Calculated properties

r2SCAN predicts that Ni2Co (No. 71) has a formation energy of -0.01 eV per atom.
r2SCAN predicts that Ti3Si5Sb (No. 59) has a formation energy of -0.53 eV per atom.
r2SCAN gives CuBe3 (P63/mmc) a formation energy of -0.07 eV per atom.
r2SCAN gives SnGaY2 (No. 11) a formation energy of -0.83 eV per atom.
r2SCAN gives Zr8Hf4Mg4N16H (No. 107) a formation energy of -1.69 eV per atom.
r2SCAN gives Ta19O20 (I41/amd) a formation energy of -2.22 eV per atom.
r2SCAN gives MnOs2Si (No. 225) a formation energy of -0.32 eV per atom.
r2SCAN predicts that ordered Sn0.75Ge0.25MoO4 (No. 6) has a formation energy of -1.86 eV per atom.
r2SCAN predicts that MoIn6O12 (No. 148) has a formation energy of -1.88 eV per atom.
r2SCAN predicts that CdAu7 (No. 139) has a formation energy of -0.08 eV per atom.
r2SCAN predicts that Pt7Rh7Ru2Ta4 (No. 123) has a formation energy of -0.55 eV per atom.
r²SCAN+rVV10 gives In7Cd2Ag4Li6AsSe4S16 (No. 82) a formation energy of -0.78 eV per atom.
r²SCAN+rVV10 predicts that SbB3N3Br3 (No. 31) has a formation energy of -1.09 eV per atom.
r2SCAN gives AlScCaSiO6 (No. 14) a formation energy of -3.45 eV per atom.
SCAN predicts that CaGe2O5 (No. 55) has a formation energy of -2.28 eV per atom.
r2SCAN predicts that TiSe3 (No. 11) has a formation energy of -0.95 eV per atom.
r2SCAN predicts that La3B3N (No. 160) has a formation energy of -0.73 eV per atom.
r²SCAN+U+rVV10 predicts that V2TiLiF15 (No. 161) has a formation energy of -3.02 eV per atom.
HSEsol predicts that ordered In0.5Al0.5N (No. 33) has a formation energy of -0.80 eV per atom.
r2SCAN gives WTaC (No. 129) a formation energy of -0.41 eV per atom.
r²SCAN+rVV10 predicts that Rh2CuTe (Fm-3m) has a formation energy of -0.06 eV per atom.
r2SCAN predicts that ordered Hf0.5Zr0.5FeRuSi (No. 115) has a formation energy of -0.52 eV per atom.
optB86b-vdW predicts that beta-GaS has a formation energy of -0.68 eV per atom. In experiments on it, the formation enthalpy is -1.084 eV/atom (298.15 K).
r²SCAN+rVV10 gives HfCl2 (No. 194) a formation energy of -1.87 eV per atom.
r2SCAN gives ZrSi2N4 (No. 164) a formation energy of -1.20 eV per atom.
r2SCAN predicts that Y4LaSrO8 (No. 31) has a formation energy of -3.59 eV per atom.
r²SCANh predicts that IrCu15B16S32 (No. 81) has a formation energy of -0.44 eV per atom.
r2SCAN predicts that Al2Au6Cu (No. 69) has a formation energy of -0.23 eV per atom.
r2SCAN gives In2P3N7 (No. 113) a formation energy of -0.42 eV per atom.
r2SCAN gives AlPt (No. 194) a formation energy of -0.96 eV per atom. In the lab, AlPt (P213) shows a formation enthalpy of -47.95 kcal/mol, or -1.04 eV/atom (298 K).
r²SCAN+rVV10 gives TlCu6Ni30Ta6Te6 (No. 65) a formation energy of -0.22 eV per atom.
HSE06 gives Al2Pt2Mg (No. 164) a formation energy of -1.02 eV per atom.